* ZnHg2Se2Te (space group P1, #1): hybrid DFT (HSE06) theoretical VBM–CBM gap 0.37 eV